Simulation summary

lanthanum nickel gallium arsenide (LaNi2GaAs) in P4/nmm / r2SCAN meta-GGA / La 5d partial density of states at the Fermi level per eV per La atom: 0.56 / La 4f partial density of states at the Fermi level per eV per La atom: 0.083 / Ni 3d partial density of states at the Fermi level per eV per Ni atom: 0.61 / Ga 4s partial density of states at the Fermi level per eV per Ga atom: 0.030 / Ga 4p partial density of states at the Fermi level per eV per Ga atom: 0.40 / As 4s partial density of states at the Fermi level per eV per As atom: 0.026
intermetallic Ca2Ir2Al3 in C2/m / r2SCAN meta-GGA / Ca 3d partial density of states at the Fermi level per eV per Ca atom: 0.31 / Ir 5d partial density of states at the Fermi level per eV per Ir atom: 0.41 / Al 3p partial density of states at the Fermi level per eV per Al atom: 0.42